DFT-PBEsol predicts that InGa2BP4 (Amm2, #38) has a calculated band gap of 0.25 eV.

MEAM (force field) predicts that WNi7 (Fm-3m) has a shear modulus (Hill average) of 113.8 GPa, a Young's modulus (Hill average) of 297.6 GPa, an elastic constant C11 of 354.0 GPa, an elastic constant C12 of 209.2 GPa, an elastic constant C44 of 154.2 GPa and a Poisson's ratio (Hill average) of 0.307.

BEEF-vdW gives MnMo (P4/nmm, #129) (remark: not the ground state) a net moment of 0.72 μB/atom.

DFT (LDA) predicts that In3PAs2 (I-4m2, #119) has an energy of formation of -0.21 eV/atom.

DFT-r2SCAN predicts that ScCr2Ge2 (I4/mmm, #139) (under biaxial strain of -1.5% in the (001) plane) has a lattice constant a of 3.850 Å, a lattice constant c of 11.12 Å, a density of 5.930 g/cm³, a mean distance to the nearest neighbour of 2.547 Å, a shortest distance from Sc to its first shell of neighbours of 2.973 Å and a longest distance from Sc to its first shell of neighbours of 3.381 Å.

HSEsol predicts that TiCo6Al5 (Cmmm, #65) has a volume of 11.1 Å³/atom.

DFT-PBEsol predicts that RbKHgTe (F-43m, #216) (remark: without LO-TO splitting) has a top optical phonon of 103 cm-1.

DFT-PBEsol predicts that NaAuO2 (Cmcm) (+1% uniaxial strain along [010]) has a lattice constant a of 3.580 Å, a lattice constant b of 11.34 Å, a lattice constant c of 5.876 Å, a density of 7.018 g/cm³, a mean distance to the nearest neighbour of 2.101 Å and a shortest distance from Au to its first shell of neighbours of 2.002 Å.

rev-vdW-DF2 predicts that Hf2PtS2Se4 (Cm, #8) (+1% strain applied along the [001] axis) has a hole mass (harmonic mean over directions) of 0.402 m_e, an energy relative to the unstrained cell of 0.118 meV/atom and a uniaxial stress, positive in tension of 0.210 GPa.

DFT-r2SCAN gives Hg5ZnSe3Te3 (P3m1, #156) a volume of 31.4 Å³/atom.

As measured, Li2MgSnSe4 (orthorhombic) has a density of 3.867 g/cm³ (calculated from X-ray cell). DFT-HSE06 gives Li2MgSnSe4 (I-4, #82) a density of 3.807 g/cm³, a mean distance to the nearest neighbour of 2.547 Å, a lattice constant a of 5.974 Å, a lattice constant c of 11.56 Å and a mean distance from the Se site to its 4 nearest neighbours of 2.559 Å.

DFT-r2SCAN gives MgTi3Pt4 (R-3m) (on the lattice of MgTi3Co4) a mean distance to the nearest neighbour of 2.501 Å and a mean distance from the Pt site to its 14 nearest neighbours of 2.755 Å.

PET-OMat-S (machine-learned potential) predicts that Hf2TaSi2 (P4/mbm, #127) has an elastic constant C44 of 122.8 GPa, a Poisson's ratio (Hill average) of 0.238, a longitudinal speed of sound in a polycrystal of 5.184 km/s, a transverse speed of sound in a polycrystal of 3.040 km/s and an elastic Debye temperature of 388.1 K.

DFT-r2SCAN gives TiRh7 (Fm-3m, #225) a volume of 13.8 Å³/atom.

MACE-MPA-0 (machine-learned potential) gives Ti3Rh5Al4 (Pmm2, #25) a lowest optical phonon at the zone centre (negative if imaginary) of -32.75 cm⁻¹.

M06 predicts that Ca2SiS4 (P2_1/m, #11) has a calculated smallest direct gap of 4.777 eV.

r²SCAN+SOC gives AlTa2W5 (Pm, #6) a calculated band gap of 0.00 eV.

DFT-HSE06 predicts that MgMo5Se8 (F-43m, #216) (with the lattice vectors of MgCr5Se8) has a calculated band gap of 0.76 eV.

BEEF-vdW predicts that In2Ga3P4Sb (R3m) has a shear modulus (Hill average) of 33.37 GPa, a Young's modulus (Hill average) of 83.94 GPa, an elastic constant C11 of 105.1 GPa, an elastic constant C12 of 37.10 GPa, an elastic constant C13 of 28.57 GPa and an elastic constant C33 of 120.8 GPa.

optB88-vdW predicts that Cd4As3P5 (P1, #1) (remark: doubtful: it includes the strain energy of another functional's geometry) has an energy of formation of -0.06 eV/atom.

As measured, CuF2 (P21/c) has a formation enthalpy of -126.9 kcal/mol, or -1.834 eV/atom (298 K). BEEF-vdW predicts that CuF2 (Pa-3, #205) has an energy of formation of -1.55 eV/atom.

DFT-r2SCAN predicts that NiPtAl2 (P4/mmm, #123) (with the lattice vectors of RhPtAl2) has a net moment of 0.00 μB/atom.

DFT-PBEsol gives MnNi2Ga3 (P4/mmm, #123) (with the lattice vectors of MnNi2Al3) a net moment of 0.00 μB/atom.

SCAN gives Ta2Nb2AsP7 (P1) a calculated band gap of 0.00 eV.